Simulation summary

Q: What does r2SCAN+rVV10+SOC give for C18H14O2Se2 (space group P-1) (+1.5% biaxial strain in the (010) plane) (remark: doubtful)?
A: The average electron effective mass is 1.26 m0.

Q: What does r2SCAN give for tetragonal BeNaSb (space group P4/nmm) (lattice parameters set to NaBeAs values) (remark: doubtful: two programs disagree under PBEsol)?
A: The average electron effective mass is 0.46 m0.

Q: What does rSCAN give for Na2AgF3 (space group P-3m1)?
A: The average electron effective mass is 0.74 m0.

Task: estimate the r2SCAN+rVV10 result for monoclinic C₆N₆O₃ (space group P2₁) ((001)-plane biaxial strain: +1.5%) (remark: doubtful: the cell may not be fully relaxed).
Answer: average electron effective mass 2.54 m0

Q: What does r2SCAN+D3(BJ) give for C2I4O2Pt2 (space group C2/c) (remark: doubtful)?
A: The average electron effective mass is 1.96 m0.

Task: estimate the r2SCAN+rVV10 result for monoclinic C₅FeO₅ (space group C2/c) ((001)-plane biaxial strain: -2%).
Answer: average electron effective mass 3.87 m0

Task: estimate the r2SCAN result for monoclinic HfPbRb₂Se₄ (space group P2/m) (remark: doubtful).
Answer: average electron effective mass 0.58 m0

Task: estimate the TASK result for cubic AgBC₄N₄ (space group P-43m) (under 3 GPa pressure) (remark: doubtful: the differences between the cells may be largely numerical noise or rounding).
Answer: average electron effective mass 2.56 m0

Task: estimate the r2SCAN result for triclinic ordered GaAlTe₂.₅Se₀.₅ (space group P1).
Answer: average electron effective mass 0.24 m0

Task: estimate the PBEsol result for monoclinic GeO₂Sr₂Te₂ (space group C2/m) (remark: doubtful).
Answer: average electron effective mass 1.45 m0

Q: What does HSE06 give for tetragonal Br₂Cl₄SeTl₂ (space group I4/mmm) ((001)-plane biaxial strain: +1.5%)?
A: The average electron effective mass is 0.53 m0.

Q: What does r2SCAN+D3(BJ) give for trigonal HfO₄Sn (space group P-3m1)?
A: The average electron effective mass is 0.46 m0.